Simulation summary

amorphous In-Ga oxide (In:Ga = 3:1), O atom (bonded to 2 In and 1 Ga at 1.87 to 2.12 Å) (the lower in coupling of 2 such), defect-free, quenched sample 1 | HSE06 on r2SCAN geometries (remark: such values missed their lab check; a learned potential made the glass) | electric quadrupole coupling constant C_Q of the O-17 nucleus: 4.06 MHz
Ga-substituted Al0.75Sc0.25N in the layered hexagonal phase, kept flat, with Ga at 16.7% cation-site occupancy, epitaxially strained to the (0001) plane of the wurtzite phase at -2% biaxial strain, single Al28Sc12Ga8N48 SQS | HSE06 on r2SCAN+rVV10 geometries (remark: this method missed its lab check) | computed band gap (counting any defect levels): 3.16 eV
amorphous InGaZnO4, O atom (bonded to 1 In, 1 Ga and 1 Zn; 3.13 Å from the defect) at an O vacancy (charge +2; the missing O was bonded to 2 In and 2 Ga; nearest metals Ga at 2.2 Å, In at 2.3 Å, Ga at 2.3 Å, In at 2.7 Å and Zn at 3.0 Å) | DFT (r2SCAN) (remark: not checked against measurements; a learned potential made the glass; includes a lasting rearrangement of the glass; without the cell's charged background, about 0.2 eV higher per unit of positive charge; with the core hole its sign may differ) | initial-state ΔBE(O 1s) vs. the O mean in the defect-free film: -0.16 eV | initial-state ΔBE(O 1s) vs. the same atom without the defect: 0.00 eV
the reaction chd* → cyclo[CH2CHCHCHCHCH]* + H* on Mo(111), chd: 1,3-cyclohexadiene | optB88-vdW//rev-vdW-DF2 (remark: the same calculation in rev-vdW-DF2 missed its lab check) | activation energy from the adsorbed reactant: 0.33 eV | transition-state energy relative to the gas-phase reactant: -2.04 eV
diamond cubic Si in Fd-3m, Ga on Si's site next to Sn on Si's site, charge 0, spin 1/2, about C3v symmetry, nucleus: Si with 4 Si at 2.35 to 2.36 Å, 7.74 Å from the atom with the most spin, mean of 3 alike | hybrid DFT (HSE06) (remark: probably depends on the cell's size; the isotropic part lacks core polarization) | weakest principal silicon-29 hyperfine coupling: -1.13 MHz | median-magnitude eigenvalue of A(²⁹Si): -1.37 MHz | ²⁹Si A-tensor eigenvalue of greatest magnitude: -6.56 MHz
O-precovered Ru(0001) (0.25 ML, hcp sites, 2×2), F atom (in C4F5; bonded to C; F-C 1.39 Å; one of 3 alike) of reacted hexafluorobutadiene (split into F (on Ru) and C4F5 (on O and Ru)), surface coverage 0.99 nm⁻² | r2SCAN on r2SCAN+rVV10 geometries (remark: other products may be lower) | F Bader charge (ground state): -0.65 e | q_Bader(F) with the core hole (hole charge included): 0.03 e | extra electrons in the adsorbate's Bader volumes with the core hole relative to the ground state (overestimate of charge transfer): 0.69 | CLS_max − CLS_min for F 1s over like atoms (initial state): 0.59 eV
Mg2Ni3Si Laves phase | DFT (r2SCAN) (remark: not checked against measurements) | a-axis ρ₀λ figure of merit in the constant-mean-free-path approximation: 27.8 ×10⁻¹⁶ Ω m² | ρλ along the c axis at constant λ: 8.89 ×10⁻¹⁶ Ω m² | ρλ averaged over directions at constant λ: 16.3 ×10⁻¹⁶ Ω m²
monoclinic hafnium dioxide in P21/c, no. 14, Se_O defect, O site with Hf coordination number 3 and average bond distance 2.08 Å, supercell moment 1 μB for charge +1, 0 μB for charge 0 | hybrid DFT (HSE06) (remark: it has rearranged away from the named sites; one charge is never the lowest (negative U)) | (0/+) CTL above the VBM: 1.98 eV | (0/+) CTL below the CBM: 3.74 eV
SiI2 adsorbed on Si-terminated MnP-type RhSi(011) (axes b < a < c) | optB88-vdW//rev-vdW-DF2 (remark: the same calculation in rev-vdW-DF2 missed its lab check on binding energies; some starts fell apart, so it may be short-lived) | harmonic-oscillator adsorption free energy at 10 Pa, 200 °C: -1.62 eV | harmonic-oscillator adsorption free energy at 10 Pa, 300 °C: -1.35 eV | harmonic-oscillator adsorption free energy at 10 Pa, 400 °C: -1.08 eV
dissociative electron attachment to gas-phase WCl(NH2) yielding W(NH2)⁻ + Cl | CCSD(T)//ωB97X-D3(BJ) (remark: not checked against measurements; a ground state's spin is unsure) | thermodynamic threshold (T = 0 K): 3.92 eV
Ga in place of one Mo atom 4.6 Å below the Si-terminated hexagonal MoSi2(10-11) surface | rev-vdW-DF2 (remark: this method missed its lab check on pure metals) | ΔE_sub (Ga from GaH3(g) − 3/2 H2(g), Mo to Mo(s)): 2.35 eV
single Cu adatom on Cu(100) under 1.5% biaxial compressive strain | r2SCAN+rVV10 | shortest distance to an Cu atom at the most stable adsorption site: 2.38 Å | vertical distance above the outermost atom of the clean surface, at the minimum-energy site: 1.62 Å | Bader charge in the most favourable adsorption site: -0.02 e | adatom local spin magnetic moment, magnitude, by Hirshfeld analysis at the energetically most favourable site: 0.00 μB
elemental tantalum (Ta) in Im-3m, no. 229, Ga replacing Ta at the coherent twin interface with (112) twin plane, after in-plane rigid-body translation from the ideal configuration | DFT (r2SCAN) (remark: not checked against measurements; the reference site may not be converged) | E_seg at the site nearest the fault plane, negative for binding: -0.086 eV
Ir in Fm-3m, in shear on (110) along [001], other stresses relaxed | DFT (r2SCAN) | Cauchy shear stress at 1.4% shear strain: 3.88 GPa | Cauchy shear stress at 3.5% shear strain: 9.63 GPa | Cauchy shear stress at 7% shear strain: 18.8 GPa | Cauchy shear stress at 10.5% shear strain: 27.1 GPa
free-standing (001) slab of polar orthorhombic (Pca21) Hf0.5Zr0.5O2 with 6 cation layers, polar axis c, Hf and Zr in alternate planes, 1×2 cell, with 2 × (OH⁻ added on the positive face and H⁺ added on the negative face), doped with 1 Ti for Hf per 53 Å² cell, dopants in the outermost cation layer at the polarization's negative face | r2SCAN on r2SCAN+rVV10 geometries (remark: the same calculation in r2SCAN+rVV10 missed its lab check) | titanium segregation energy E_seg (zero at mid-film, negative = more stable): -0.611 eV per Ti
clean (110) surface of tungsten, reaction HfI4 → HfI3* + I* at a full inhibitor layer of trimethoxy(propyl)silane (bound by Si(nPr)(OMe)3 → SiC5H13O2* + CH2O* + ½ H2; 2.0 per nm²), less one molecule per cell,, 10 Pa gas pressure, 1.48 nm² cell | transition-state theory on rev-vdW-DF2//r2SCAN+rVV10 (remark: not checked against measurements; its electronic state is in doubt; the reference layer relaxed to a lower form; with estimated vibrations) | Arrhenius parameter Ea for the rate constant from the adsorbed state at 250 °C: 0.34 eV | log10(k/s⁻¹) from the adsorbed state at 250 °C: 9.8 | lg(k_rev/s⁻¹), T = 250 °C: 12.4 | log10 of the gross forward rate per site in s⁻¹ at 250 °C, not corrected for the reverse reaction: 3.9
CH4-adsorbed α-quartz SiO2 (0001) surface, 9.7 geminal silanol groups/nm², molecularly adsorbed at 0.70 per nm² | RPA+rSE@PBEsol//r2SCAN+rVV10 (remark: the same calculation in CCSD(T)-corrected RPA+rSE missed its lab check) | Ead (negative values indicate attraction to the surface): -0.13 eV
tetraboron carbide (B4C) in Cm, no. 8, Co_i defect | r2SCAN with HSE06 band edges (remark: a lower state may be missing) | zero-phonon line (ZPL) for electron capture at q = +1: 2.22 eV | Franck–Condon shift for electron capture at charge +1: 0.34 eV | average phonon energy for electron capture in charge state +1: 73 meV | lower-bound Huang-Rhys factor for capture of an electron by the defect with charge +1: 4.6 | classical ΔEb for nonradiative electron capture at charge +1: 2.64 eV | spectral width of the emission at room temperature (e⁻ capture, initial q = +1): 0.39 eV
second transition state in the aqueous cleavage of the Si-O bond of Si(OH)3-OH by water (helped by H3PO4), 3 further explicit waters, etchant at 1 mol/L, associative path; at this point: H transfer | B3LYP-D4/C-PCM | internuclear distance of the scissile Si–O bond to the leaving group: 1.911 Å | abs(ν_imag): 526 cm^-1
hydroxylated m-ZrO2(-111) with 4.5 × 10¹⁴ bridging OH/cm², reaction [C4H10O3P]H* + HfCl4 → [C4H10O3P]HfCl3* + HCl at a full inhibitor layer of butylphosphonic acid (bound by BuPO3H2 + OH* → PC4H10O3* + H2O; 4.5 per nm²), less one molecule per cell,, 10 Pa gas pressure, 1.33 nm² cell | transition-state theory on ωB97M-V//r2SCAN+rVV10 (remark: not checked against measurements; a chelated product may be lower; an unconfirmed saddle; the reference layer relaxed to a lower form; with estimated vibrations) | log10(r_net / s⁻¹) per site at 150 °C, competing reactions neglected: -1.8 | log10(r_net / s⁻¹) per site at 250 °C, competing reactions neglected: -1.6 | log10(r_net / s⁻¹) per site at 350 °C, competing reactions neglected: -1.4
ruthenium monoaluminide (RuAl) in Pm-3m, no. 221, [100] compression with full transverse and shear relaxation | DFT (r2SCAN) | transverse strain perpendicular to the loading direction and to [010] at 0.8% compressive strain: 0.3 % | transverse strain perpendicular to the loading direction and to [010] at 2% compressive strain: 0.6 % | transverse strain perpendicular to the loading direction and to [010] at 4% compressive strain: 1.3 % | transverse strain perpendicular to the loading direction and to [010] at 6% compressive strain: 2.0 % | transverse strain perpendicular to the loading direction and to [010] at 8% compressive strain: 2.7 % | transverse strain perpendicular to the loading direction and to [010] at 10% compressive strain: 3.4 %
the reaction AlCpCl* → Al(Cp)* + Cl* on Al/Sc-terminated Al3Sc(111) | harmonic transition-state theory on rev-vdW-DF2 (remark: this method missed its lab check on barriers) | base-10 logarithm of the forward reaction rate constant in s⁻¹ at 200 °C: 10.9 | base-10 logarithm of the forward reaction rate constant in s⁻¹ at 300 °C: 11.3 | base-10 logarithm of the forward reaction rate constant in s⁻¹ at 400 °C: 11.5 | common logarithm of the rate constant of the back reaction in s⁻¹ per site, at 300 °C and unit coverages: 10.3
metallic silver (Ag) in Fm-3m, no. 225, unsupported 1.42-nm-thick nanosheet with (111) faces, made, 6-atomic-layer-thick film | RPBE on rescaled r2SCAN geometries (remark: not checked against measurements) | formation energy per atom relative to the parent bulk crystal at 0 K: 0.088 eV per atom | excess energy normalized by the nominal surface area at 0 K: 0.55 J m-2
gaseous Ir(OMe), name: methoxoiridium | binary-encounter-Bethe (BEB) theory on Hartree-Fock orbitals with an ωB97M-V threshold (remark: not checked against measurements; its ionization threshold is unsure; Hartree-Fock's electronic state may differ from DFT's) | total electron-impact ionization cross section at 70 eV: 10.9 Å² | total electron-impact ionization cross section at 100 eV: 10.7 Å² | total electron-impact ionization cross section at 200 eV: 8.66 Å² | total electron-impact ionization cross section at 500 eV: 5.21 Å² | total electron-impact ionization cross section at 1000 eV: 3.19 Å²